Relaxed structures from a DFT study of Hf(NMe2)4 adsorbed on bare diamond(100), with symmetric dimers (2×1)

They can include metastable forms and reference structures, such as a clean host or a free molecule. Learned potentials proposed many of the starting structures, and made any amorphous part.

A slab (C136H40HfN4), relaxed in r2SCAN+rVV10 with the first 64 atoms held:
181
Lattice="10.0616 0 0 0 10.0616 0 0 0 31" pbc="T T F"
H 0.001 0.067 5
H 2.516 0.067 5
H 5.032 0.066 5
H 7.547 0.067 5
H 0.001 2.549 5.038
H 2.516 2.549 5.038
H 5.032 2.549 5.038
H 7.547 2.549 5.038
H 0 5.096 5.001
H 2.516 5.096 5.001
H 5.031 5.096 5.001
H 7.546 5.096 5.001
H 0 7.579 5.038
H 2.516 7.579 5.038
H 5.031 7.579 5.038
H 7.546 7.579 5.038
C 0.001 0.481 6.013
C 2.516 0.481 6.013
C 5.032 0.481 6.013
C 7.547 0.481 6.013
C 0.001 2.103 6.038
C 2.516 2.103 6.038
C 5.032 2.103 6.038
C 7.547 2.103 6.038
C 0.001 5.511 6.014
C 2.516 5.511 6.014
C 5.031 5.511 6.014
C 7.547 5.511 6.014
C 0 7.133 6.038
C 2.516 7.133 6.038
C 5.031 7.133 6.038
C 7.547 7.133 6.038
C 1.258 0.115 6.818
C 3.774 0.115 6.818
C 6.289 0.115 6.818
C 8.805 0.115 6.818
C 1.258 5.146 6.818
C 3.774 5.146 6.818
C 6.289 5.146 6.818
C 8.804 5.146 6.818
C 1.258 2.451 6.853
C 3.774 2.451 6.853
C 6.289 2.451 6.853
C 8.805 2.451 6.853
C 1.258 7.481 6.852
C 3.774 7.481 6.853
C 6.289 7.481 6.853
C 8.804 7.481 6.853
C 1.258 3.819 7.641
C 3.774 3.819 7.641
C 6.289 3.819 7.641
C 8.804 3.819 7.641
C 1.258 8.85 7.641
C 3.774 8.85 7.641
C 6.289 8.85 7.641
C 8.804 8.85 7.641
C 1.258 1.255 7.83
C 3.774 1.255 7.829
C 6.289 1.255 7.83
C 8.805 1.255 7.829
C 1.258 6.286 7.829
C 3.774 6.286 7.83
C 6.289 6.286 7.83
C 8.804 6.286 7.83
C 0 3.822 8.564
C 2.517 3.82 8.565
C 5.031 3.821 8.565
C 7.547 3.82 8.564
C 5.035 8.85 8.569
C 7.547 8.85 8.566
C 10.057 8.849 8.572
C 2.517 8.852 8.563
C 0.001 1.257 8.679
C 2.516 1.258 8.68
C 5.03 1.258 8.678
C 7.548 1.257 8.677
C 2.517 6.288 8.68
C 5.033 6.289 8.685
C 7.547 6.289 8.683
C 10.058 6.292 8.687
C 0.002 2.565 9.434
C 2.517 2.563 9.438
C 5.031 2.564 9.435
C 7.548 2.563 9.433
C 2.517 7.594 9.434
C 7.546 7.592 9.445
C 5.042 7.592 9.451
C 10.047 7.594 9.458
C 2.516 0.015 9.596
C 5.031 0.015 9.593
C 7.548 0.015 9.591
C 10.06 0.014 9.597
C 2.517 5.044 9.6
C 5.033 5.045 9.601
C 7.547 5.045 9.6
C 10.06 5.048 9.602
C 1.259 2.568 10.271
C 3.776 2.568 10.276
C 6.289 2.564 10.267
C 8.807 2.565 10.266
C 1.259 7.6 10.27
C 3.776 7.603 10.273
C 6.315 7.599 10.298
C 8.767 7.602 10.318
C 1.259 0.016 10.536
C 3.773 0.015 10.536
C 6.288 0.013 10.524
C 8.804 0.014 10.534
C 1.258 5.046 10.541
C 3.776 5.041 10.543
C 6.291 5.042 10.541
C 8.801 5.048 10.545
C 1.26 1.377 11.324
C 3.778 1.373 11.326
C 6.29 1.372 11.308
C 8.806 1.375 11.314
C 6.286 3.696 11.339
C 8.805 3.706 11.345
C 1.258 6.413 11.32
C 3.774 6.406 11.327
C 6.307 6.415 11.336
C 1.257 8.745 11.341
C 3.773 8.745 11.345
C 6.311 8.744 11.328
C 1.259 3.709 11.35
C 3.78 3.701 11.353
C 8.782 6.413 11.352
C 8.775 8.756 11.366
C 0.001 1.849 12
C 5.041 1.838 11.997
C 7.547 1.836 11.998
C 2.518 1.852 12.005
C 0 3.226 12.024
C 2.517 3.229 12.025
C 7.547 3.211 12.001
C -0.001 6.897 11.985
C 2.515 6.885 12.009
C 5.036 6.897 11.97
C 2.515 8.262 12.017
C 5.037 8.283 12.028
C 10.057 8.273 12.007
C 5.037 3.224 12.053
C 7.532 6.808 12.2
C 7.528 8.43 12.195
H 5.721 5.154 13.445
N 7.414 6.42 13.646
H 7.231 4.305 13.811
H 8.831 0.351 13.913
C 6.654 5.223 13.995
H 9.283 5.461 14.02
H 3.616 9.635 14.109
H 3.572 1.34 14.23
H 4.168 6.332 14.327
H 9.275 7.217 14.306
Hf 6.611 8.741 14.338
N 5.507 0.485 14.366
C 8.687 6.311 14.381
C 4.071 0.436 14.602
H 5.577 2.586 14.592
H 0.081 9.554 14.728
H 7.124 1.762 14.831
C 9.178 0 14.891
C 6.049 1.676 14.996
H 6.416 5.279 15.057
C 4.204 6.732 15.338
H 8.438 6.136 15.429
H 9.368 0.894 15.504
H 3.226 7.197 15.539
N 5.265 7.699 15.484
N 8.199 9.185 15.507
H 3.843 0.37 15.676
H 4.307 5.885 16.035
H 5.866 1.667 16.083
H 9.604 8.19 16.721
C 5.197 8.313 16.802
C 8.64 8.719 16.799
H 5.876 9.172 16.878
H 4.185 8.68 17.024
H 7.916 8.028 17.233
H 8.785 9.55 17.504
H 5.472 7.607 17.599

A slab (C136H40HfN4), relaxed in r2SCAN+rVV10 with the first 64 atoms held:
181
Lattice="10.0616 0 0 0 10.0616 0 0 0 31" pbc="T T F"
H 0.001 0.067 5
H 2.516 0.067 5
H 5.032 0.066 5
H 7.547 0.067 5
H 0.001 2.549 5.038
H 2.516 2.549 5.038
H 5.032 2.549 5.038
H 7.547 2.549 5.038
H 0 5.096 5.001
H 2.516 5.096 5.001
H 5.031 5.096 5.001
H 7.546 5.096 5.001
H 0 7.579 5.038
H 2.516 7.579 5.038
H 5.031 7.579 5.038
H 7.546 7.579 5.038
C 0.001 0.481 6.013
C 2.516 0.481 6.013
C 5.032 0.481 6.013
C 7.547 0.481 6.013
C 0.001 2.103 6.038
C 2.516 2.103 6.038
C 5.032 2.103 6.038
C 7.547 2.103 6.038
C 0.001 5.511 6.014
C 2.516 5.511 6.014
C 5.031 5.511 6.014
C 7.547 5.511 6.014
C 0 7.133 6.038
C 2.516 7.133 6.038
C 5.031 7.133 6.038
C 7.547 7.133 6.038
C 1.258 0.115 6.818
C 3.774 0.115 6.818
C 6.289 0.115 6.818
C 8.805 0.115 6.818
C 1.258 5.146 6.818
C 3.774 5.146 6.818
C 6.289 5.146 6.818
C 8.804 5.146 6.818
C 1.258 2.451 6.853
C 3.774 2.451 6.853
C 6.289 2.451 6.853
C 8.805 2.451 6.853
C 1.258 7.481 6.852
C 3.774 7.481 6.853
C 6.289 7.481 6.853
C 8.804 7.481 6.853
C 1.258 3.819 7.641
C 3.774 3.819 7.641
C 6.289 3.819 7.641
C 8.804 3.819 7.641
C 1.258 8.85 7.641
C 3.774 8.85 7.641
C 6.289 8.85 7.641
C 8.804 8.85 7.641
C 1.258 1.255 7.83
C 3.774 1.255 7.829
C 6.289 1.255 7.83
C 8.805 1.255 7.829
C 1.258 6.286 7.829
C 3.774 6.286 7.83
C 6.289 6.286 7.83
C 8.804 6.286 7.83
C 0.001 3.821 8.563
C 2.515 3.821 8.562
C 5.031 3.82 8.563
C 7.547 3.82 8.563
C 5.036 8.849 8.571
C 10.058 8.85 8.571
C 2.516 8.851 8.562
C 7.547 8.851 8.567
C 0 1.258 8.682
C 2.516 1.257 8.679
C 5.032 1.257 8.681
C 7.547 1.258 8.68
C 2.516 6.287 8.678
C 5.035 6.29 8.685
C 7.546 6.29 8.682
C 10.058 6.291 8.685
C 2.514 2.565 9.434
C 5.031 2.564 9.436
C 7.547 2.564 9.436
C 10.06 2.566 9.438
C 2.518 7.595 9.432
C 7.547 7.596 9.443
C 5.046 7.594 9.455
C 10.05 7.596 9.454
C 2.516 0.013 9.597
C 5.034 0.012 9.6
C 7.547 0.014 9.599
C 10.059 0.014 9.601
C 2.516 5.042 9.595
C 5.033 5.043 9.596
C 7.547 5.042 9.594
C 10.06 5.044 9.596
C 1.257 2.567 10.271
C 3.77 2.564 10.268
C 6.291 2.564 10.272
C 8.801 2.567 10.275
C 1.261 7.596 10.268
C 3.776 7.592 10.27
C 6.323 7.59 10.308
C 8.771 7.595 10.307
C 1.258 0.012 10.539
C 3.774 0.012 10.539
C 6.293 0.014 10.541
C 8.801 0.015 10.543
C 1.259 5.042 10.535
C 3.773 5.042 10.535
C 6.291 5.043 10.534
C 8.803 5.045 10.533
C 1.257 1.376 11.325
C 3.772 1.376 11.32
C 6.293 1.383 11.32
C 8.798 1.385 11.323
C 1.258 3.709 11.349
C 3.772 3.708 11.346
C 6.29 3.71 11.343
C 8.799 3.713 11.349
C 1.259 6.403 11.314
C 3.775 6.401 11.318
C 6.318 6.4 11.327
C 8.78 6.402 11.322
C 1.259 8.735 11.343
C 3.776 8.735 11.347
C 6.311 8.735 11.362
C 8.784 8.738 11.364
C 2.515 1.848 12.006
C 5.029 1.843 11.999
C 7.545 1.843 12.04
C 10.06 1.851 12.001
C 2.515 3.225 12.024
C 5.03 3.218 12.004
C 7.542 3.233 12.027
C 10.06 3.228 12.023
C 2.517 6.874 11.999
C 5.04 6.856 12.001
C 10.057 6.866 11.981
C 5.038 8.235 11.992
C 10.06 8.24 11.994
C 2.517 8.251 12.025
C 7.552 6.718 12.181
C 7.547 8.351 12.211
H 8.912 0.339 13.687
N 7.528 8.767 13.673
H 6.521 0.583 13.792
H 5.448 9.225 13.779
H 0.308 5.258 13.983
H 9.622 8.805 14.071
C 6.406 9.61 14.126
C 8.745 9.437 14.179
H 5.196 4.464 14.419
H 5.797 2.81 14.515
Hf 7.553 6.356 14.466
N 7.298 4.29 14.624
H 1.31 6.564 14.617
H 4.425 7.536 14.647
H 8.082 2.338 14.669
H 9.272 3.614 14.931
C 5.948 3.826 14.894
C 0.51 5.856 14.877
C 8.243 3.321 15.135
H 6.394 9.58 15.216
H 8.593 9.624 15.243
N 9.378 6.538 15.334
H 0.9 5.175 15.65
C 4.691 7.292 15.675
N 6.064 6.854 15.771
H 5.742 3.811 15.976
H 4.002 6.501 16.012
H 8.129 3.193 16.224
H 4.492 8.178 16.299
H 0.37 8.024 16.4
C 9.641 7.274 16.553
H 8.749 7.801 16.897
C 6.361 6.381 17.113
H 7.34 5.889 17.154
H 9.975 6.61 17.364
H 5.615 5.648 17.454
H 6.374 7.202 17.846

A slab (C136H40HfN4), relaxed in r2SCAN+rVV10 with the first 64 atoms held:
181
Lattice="10.0616 0 0 0 10.0616 0 0 0 31" pbc="T T F"
H 0.001 0.067 5
H 2.516 0.067 5
H 5.032 0.066 5
H 7.547 0.067 5
H 0.001 2.549 5.038
H 2.516 2.549 5.038
H 5.032 2.549 5.038
H 7.547 2.549 5.038
H 0 5.096 5.001
H 2.516 5.096 5.001
H 5.031 5.096 5.001
H 7.546 5.096 5.001
H 0 7.579 5.038
H 2.516 7.579 5.038
H 5.031 7.579 5.038
H 7.546 7.579 5.038
C 0.001 0.481 6.013
C 2.516 0.481 6.013
C 5.032 0.481 6.013
C 7.547 0.481 6.013
C 0.001 2.103 6.038
C 2.516 2.103 6.038
C 5.032 2.103 6.038
C 7.547 2.103 6.038
C 0.001 5.511 6.014
C 2.516 5.511 6.014
C 5.031 5.511 6.014
C 7.547 5.511 6.014
C 0 7.133 6.038
C 2.516 7.133 6.038
C 5.031 7.133 6.038
C 7.547 7.133 6.038
C 1.258 0.115 6.818
C 3.774 0.115 6.818
C 6.289 0.115 6.818
C 8.805 0.115 6.818
C 1.258 5.146 6.818
C 3.774 5.146 6.818
C 6.289 5.146 6.818
C 8.804 5.146 6.818
C 1.258 2.451 6.853
C 3.774 2.451 6.853
C 6.289 2.451 6.853
C 8.805 2.451 6.853
C 1.258 7.481 6.852
C 3.774 7.481 6.853
C 6.289 7.481 6.853
C 8.804 7.481 6.853
C 1.258 3.819 7.641
C 3.774 3.819 7.641
C 6.289 3.819 7.641
C 8.804 3.819 7.641
C 1.258 8.85 7.641
C 3.774 8.85 7.641
C 6.289 8.85 7.641
C 8.804 8.85 7.641
C 1.258 1.255 7.83
C 3.774 1.255 7.829
C 6.289 1.255 7.83
C 8.805 1.255 7.829
C 1.258 6.286 7.829
C 3.774 6.286 7.83
C 6.289 6.286 7.83
C 8.804 6.286 7.83
C 0 3.822 8.558
C 2.517 3.821 8.56
C 5.032 3.821 8.562
C 7.545 3.82 8.559
C 2.512 8.85 8.571
C 5.035 8.848 8.57
C 7.551 8.848 8.571
C 10.058 8.848 8.572
C 0.001 1.257 8.679
C 2.516 1.256 8.681
C 5.031 1.256 8.68
C 7.547 1.255 8.678
C 2.513 6.292 8.684
C 5.034 6.29 8.683
C 7.55 6.293 8.684
C 10.06 6.293 8.683
C 0 2.568 9.429
C 2.518 2.564 9.433
C 5.031 2.564 9.435
C 7.545 2.562 9.431
C 2.504 7.598 9.454
C 5.044 7.592 9.45
C 7.559 7.597 9.458
C 10.049 7.594 9.459
C 0 0.012 9.599
C 2.514 0.011 9.603
C 5.033 0.012 9.6
C 7.549 0.011 9.598
C 2.517 5.043 9.59
C 5.033 5.043 9.593
C 7.545 5.042 9.586
C 10.06 5.042 9.585
C 1.26 2.575 10.263
C 3.774 2.568 10.27
C 6.289 2.563 10.269
C 8.801 2.57 10.261
C 1.225 7.596 10.306
C 3.776 7.593 10.275
C 6.32 7.595 10.302
C 8.803 7.596 10.331
C 1.253 0.011 10.545
C 3.773 0.01 10.544
C 6.291 0.007 10.536
C 8.81 0.007 10.538
C 1.259 5.044 10.518
C 3.776 5.044 10.532
C 6.291 5.048 10.528
C 8.797 5.047 10.515
C 1.258 1.386 11.312
C 3.772 1.377 11.326
C 6.29 1.373 11.322
C 8.803 1.379 11.309
C 1.258 3.717 11.334
C 3.776 3.712 11.345
C 6.288 3.712 11.345
C 8.801 3.715 11.332
C 1.241 6.398 11.299
C 3.779 6.403 11.313
C 6.308 6.415 11.31
C 8.794 6.406 11.301
C 6.316 8.734 11.348
C 1.24 8.729 11.377
C 3.779 8.733 11.353
C 8.801 8.73 11.371
C 7.549 1.841 12.013
C -0.001 1.878 11.963
C 2.512 1.857 12.005
C 5.032 1.853 11.999
C 2.515 3.234 12.012
C 5.033 3.229 12.024
C 7.547 3.22 11.999
C 10.059 3.252 12.023
C 2.51 6.861 11.984
C 5.041 6.861 12.01
C 2.516 8.239 12.016
C 5.048 8.245 12.009
C 10.048 6.713 12.103
C 7.548 6.734 12.168
C 10.055 8.319 12.223
C 7.549 8.415 12.192
H 10.049 6.196 13.055
H 0.007 0.778 13.466
H 8.219 5.133 13.486
C 7.491 5.962 13.521
H 6.501 5.477 13.588
H 1.598 10.057 13.603
N 9.991 8.731 13.675
C 0.557 10.027 13.945
H 4.072 0.324 14.25
Hf 7.573 8.726 14.422
H 1.657 7.79 14.533
H 3.685 7.99 14.558
H 5.653 0.996 14.662
N 7.736 6.737 14.731
H 0.159 6.827 14.658
C 0.575 7.826 14.669
H 8.583 1.878 14.767
N 5.549 8.956 14.762
C 4.945 0.2 14.911
H 5.038 6.926 14.938
H 0.526 0.155 15.014
C 4.619 7.915 15.131
H 8.678 5.145 15.747
H 0.357 8.251 15.651
N 8.149 0.092 15.784
C 8.433 1.506 15.783
H 4.593 0.371 15.942
C 7.859 5.871 15.877
H 6.942 5.287 16.047
H 7.599 2.081 16.22
H 4.359 7.978 16.201
H 9.333 1.757 16.368
H 8.064 6.447 16.781
H 7.453 8.628 17.057
C 7.809 9.67 17.104
H 6.997 0.193 17.565
H 8.665 9.679 17.796

A slab (C136H40HfN4), relaxed in r2SCAN+rVV10 with the first 64 atoms held:
181
Lattice="10.0616 0 0 0 10.0616 0 0 0 31" pbc="T T F"
H 0.001 0.067 5
H 2.516 0.067 5
H 5.032 0.066 5
H 7.547 0.067 5
H 0.001 2.549 5.038
H 2.516 2.549 5.038
H 5.032 2.549 5.038
H 7.547 2.549 5.038
H 0 5.096 5.001
H 2.516 5.096 5.001
H 5.031 5.096 5.001
H 7.546 5.096 5.001
H 0 7.579 5.038
H 2.516 7.579 5.038
H 5.031 7.579 5.038
H 7.546 7.579 5.038
C 0.001 0.481 6.013
C 2.516 0.481 6.013
C 5.032 0.481 6.013
C 7.547 0.481 6.013
C 0.001 2.103 6.038
C 2.516 2.103 6.038
C 5.032 2.103 6.038
C 7.547 2.103 6.038
C 0.001 5.511 6.014
C 2.516 5.511 6.014
C 5.031 5.511 6.014
C 7.547 5.511 6.014
C 0 7.133 6.038
C 2.516 7.133 6.038
C 5.031 7.133 6.038
C 7.547 7.133 6.038
C 1.258 0.115 6.818
C 3.774 0.115 6.818
C 6.289 0.115 6.818
C 8.805 0.115 6.818
C 1.258 5.146 6.818
C 3.774 5.146 6.818
C 6.289 5.146 6.818
C 8.804 5.146 6.818
C 1.258 2.451 6.853
C 3.774 2.451 6.853
C 6.289 2.451 6.853
C 8.805 2.451 6.853
C 1.258 7.481 6.852
C 3.774 7.481 6.853
C 6.289 7.481 6.853
C 8.804 7.481 6.853
C 1.258 3.819 7.641
C 3.774 3.819 7.641
C 6.289 3.819 7.641
C 8.804 3.819 7.641
C 1.258 8.85 7.641
C 3.774 8.85 7.641
C 6.289 8.85 7.641
C 8.804 8.85 7.641
C 1.258 1.255 7.83
C 3.774 1.255 7.829
C 6.289 1.255 7.83
C 8.805 1.255 7.829
C 1.258 6.286 7.829
C 3.774 6.286 7.83
C 6.289 6.286 7.83
C 8.804 6.286 7.83
C 0.002 3.82 8.559
C 2.517 3.822 8.563
C 5.03 3.822 8.563
C 7.545 3.82 8.559
C 0 8.847 8.567
C 7.547 8.847 8.566
C 2.512 8.851 8.573
C 5.035 8.851 8.573
C 0.003 1.257 8.676
C 2.516 1.257 8.682
C 5.031 1.257 8.682
C 7.545 1.257 8.676
C 0.002 6.288 8.679
C 2.513 6.293 8.688
C 5.035 6.294 8.688
C 7.544 6.288 8.679
C 0.003 2.563 9.431
C 2.517 2.566 9.437
C 5.03 2.565 9.435
C 7.546 2.564 9.43
C 7.553 7.587 9.446
C 10.054 7.587 9.446
C 2.503 7.599 9.462
C 5.044 7.601 9.461
C 0.001 0.014 9.589
C 2.514 0.012 9.605
C 5.033 0.013 9.605
C 7.546 0.015 9.589
C 0.001 5.04 9.587
C 2.515 5.046 9.597
C 5.032 5.046 9.597
C 7.545 5.039 9.586
C 1.259 2.568 10.27
C 3.774 2.565 10.273
C 6.289 2.569 10.267
C 8.807 2.565 10.262
C 1.223 7.601 10.312
C 3.774 7.601 10.287
C 6.326 7.599 10.312
C 8.802 7.57 10.289
C 1.251 0.014 10.545
C 3.774 0.014 10.548
C 6.296 0.017 10.545
C 8.804 0.003 10.508
C 1.257 5.047 10.53
C 3.773 5.047 10.54
C 6.29 5.047 10.529
C 8.804 5.04 10.515
C 1.257 1.379 11.324
C 3.775 1.38 11.328
C 6.29 1.385 11.317
C 8.805 1.372 11.313
C 1.259 3.713 11.348
C 6.291 3.715 11.34
C 8.804 3.71 11.33
C 1.235 6.409 11.318
C 3.772 6.407 11.329
C 6.32 6.406 11.318
C 8.793 6.388 11.3
C 8.803 8.704 11.263
C 3.775 3.713 11.351
C 1.22 8.746 11.381
C 3.774 8.741 11.364
C 6.327 8.75 11.386
C 5.035 1.849 12.018
C 2.515 1.85 12.01
C 7.55 1.862 11.986
C 10.059 1.851 12.001
C 2.516 3.228 12.024
C 5.037 3.225 12.006
C 7.549 3.236 12.013
C 10.059 3.227 12.01
C 2.502 6.877 12.003
C 5.046 6.87 12
C 2.5 8.256 12.035
C 5.047 8.253 12.031
C 10.038 6.742 12.112
C 7.62 8.346 12.148
C 7.56 6.714 12.153
C 9.991 8.355 12.157
H 10.034 6.313 13.112
N 8.028 8.75 13.542
C 9.54 8.91 13.51
H 9.781 9.976 13.594
H 7.83 0.796 13.836
H 6.33 9.923 13.944
H 9.355 4.42 14.238
C 7.394 9.908 14.171
H 4.083 4.009 14.337
Hf 7.138 6.501 14.429
H 9.983 8.382 14.354
H 4.59 8.822 14.399
H 4.19 5.771 14.461
H 6.041 2.646 14.629
N 6.04 4.764 14.658
C 4.597 4.835 14.848
H 0.698 5.244 14.923
H 7.598 3.382 15.01
C 6.522 3.487 15.15
C 9.712 4.962 15.12
H 7.502 9.832 15.255
N 8.888 6.121 15.395
C 4.773 8.563 15.444
N 5.877 7.646 15.57
H 3.844 8.115 15.834
H 4.332 4.762 15.915
H 9.719 4.252 15.96
H 4.937 9.499 16.001
H 6.303 3.373 16.225
H 0.361 7.194 16.371
C 9.383 6.868 16.531
H 8.779 7.763 16.704
C 5.97 7.155 16.937
H 6.713 6.352 17.023
H 5.012 6.743 17.283
H 9.373 6.271 17.456
H 6.267 7.947 17.643

A slab (C136H40HfN4), relaxed in r2SCAN+rVV10 with the first 64 atoms held:
181
Lattice="10.0616 0 0 0 10.0616 0 0 0 31" pbc="T T F"
H 0.001 0.067 5
H 2.516 0.067 5
H 5.032 0.066 5
H 7.547 0.067 5
H 0.001 2.549 5.038
H 2.516 2.549 5.038
H 5.032 2.549 5.038
H 7.547 2.549 5.038
H 0 5.096 5.001
H 2.516 5.096 5.001
H 5.031 5.096 5.001
H 7.546 5.096 5.001
H 0 7.579 5.038
H 2.516 7.579 5.038
H 5.031 7.579 5.038
H 7.546 7.579 5.038
C 0.001 0.481 6.013
C 2.516 0.481 6.013
C 5.032 0.481 6.013
C 7.547 0.481 6.013
C 0.001 2.103 6.038
C 2.516 2.103 6.038
C 5.032 2.103 6.038
C 7.547 2.103 6.038
C 0.001 5.511 6.014
C 2.516 5.511 6.014
C 5.031 5.511 6.014
C 7.547 5.511 6.014
C 0 7.133 6.038
C 2.516 7.133 6.038
C 5.031 7.133 6.038
C 7.547 7.133 6.038
C 1.258 0.115 6.818
C 3.774 0.115 6.818
C 6.289 0.115 6.818
C 8.805 0.115 6.818
C 1.258 5.146 6.818
C 3.774 5.146 6.818
C 6.289 5.146 6.818
C 8.804 5.146 6.818
C 1.258 2.451 6.853
C 3.774 2.451 6.853
C 6.289 2.451 6.853
C 8.805 2.451 6.853
C 1.258 7.481 6.852
C 3.774 7.481 6.853
C 6.289 7.481 6.853
C 8.804 7.481 6.853
C 1.258 3.819 7.641
C 3.774 3.819 7.641
C 6.289 3.819 7.641
C 8.804 3.819 7.641
C 1.258 8.85 7.641
C 3.774 8.85 7.641
C 6.289 8.85 7.641
C 8.804 8.85 7.641
C 1.258 1.255 7.83
C 3.774 1.255 7.829
C 6.289 1.255 7.83
C 8.805 1.255 7.829
C 1.258 6.286 7.829
C 3.774 6.286 7.83
C 6.289 6.286 7.83
C 8.804 6.286 7.83
C 0.001 3.821 8.562
C 2.515 3.821 8.562
C 5.032 3.821 8.561
C 7.546 3.822 8.563
C 2.516 8.848 8.568
C 5.037 8.848 8.567
C 7.544 8.846 8.576
C 10.058 8.848 8.569
C 0 1.257 8.678
C 2.516 1.257 8.677
C 5.031 1.257 8.675
C 7.547 1.257 8.677
C 2.516 6.291 8.683
C 5.037 6.29 8.682
C 7.546 6.293 8.691
C 10.059 6.291 8.684
C 0 2.564 9.436
C 2.514 2.564 9.435
C 5.031 2.564 9.433
C 7.548 2.565 9.435
C 2.515 7.593 9.452
C 5.045 7.591 9.451
C 7.545 7.591 9.475
C 10.051 7.592 9.454
C 0.001 0.014 9.591
C 2.514 0.015 9.59
C 5.031 0.015 9.587
C 7.547 0.015 9.591
C 0.001 5.041 9.592
C 2.513 5.042 9.591
C 5.033 5.041 9.591
C 7.548 5.044 9.596
C 1.257 2.563 10.273
C 3.773 2.564 10.266
C 6.29 2.562 10.266
C 8.805 2.565 10.272
C 1.239 7.591 10.291
C 3.798 7.596 10.281
C 6.289 7.586 10.335
C 8.799 7.592 10.325
C 1.258 0.008 10.53
C 3.772 0.011 10.521
C 6.286 0.015 10.52
C 8.807 0.015 10.527
C 1.257 5.044 10.533
C 3.774 5.046 10.522
C 6.289 5.042 10.534
C 8.807 5.049 10.529
C 1.255 1.371 11.324
C 3.772 1.371 11.316
C 6.288 1.373 11.314
C 8.809 1.377 11.32
C 1.256 3.71 11.346
C 3.772 3.709 11.344
C 6.29 3.706 11.345
C 8.807 3.714 11.348
C 1.229 6.396 11.328
C 3.783 6.42 11.281
C 6.283 6.396 11.348
C 8.833 6.407 11.319
C 1.247 8.726 11.324
C 3.779 8.733 11.315
C 8.815 8.75 11.346
C 6.28 8.75 11.339
C 0.001 1.837 12.029
C 2.515 1.844 12
C 5.03 1.837 12.002
C 7.546 1.838 12.008
C 0.001 3.227 12.015
C 2.514 3.224 12.019
C 5.031 3.216 12.01
C 7.548 3.222 12.016
C 2.514 6.876 11.956
C 2.515 8.26 12.003
C 7.56 6.777 12.127
C 0.011 8.343 12.143
C 5.022 8.377 12.131
C 7.542 8.367 12.108
C 0.003 6.721 12.151
C 5.007 6.739 12.162
H 0.087 8.809 13.117
H 4.92 8.914 13.083
H 3.867 5.413 13.404
C 4.803 5.977 13.501
H 5.591 5.212 13.608
N 7.492 8.383 13.638
C 7.758 6.877 13.654
H 8.834 6.663 13.83
H 8.576 0.127 13.853
H 2.705 0.622 14.308
H 7.112 6.321 14.34
C 8.35 9.293 14.433
N 4.698 6.767 14.716
H 4.751 1.921 14.81
H 9.268 8.804 14.758
H 2.629 8.983 14.808
Hf 5.765 8.42 15.069
C 3.01 9.968 15.086
N 4.453 9.927 15.223
H 2.975 5.803 15.44
H 7.837 9.626 15.354
H 6.107 1.129 15.61
C 5.01 1.166 15.561
C 4.002 6.027 15.756
H 2.537 0.223 16.027
H 4.499 5.072 15.98
H 8.009 7 16.401
H 4.652 1.509 16.543
H 3.961 6.611 16.678
N 6.39 8.227 16.99
C 7.557 7.424 17.304
H 8.334 8.016 17.81
H 4.923 9.391 17.926
H 7.303 6.581 17.963
C 5.788 8.779 18.184
H 6.499 9.405 18.744
H 5.452 7.985 18.868
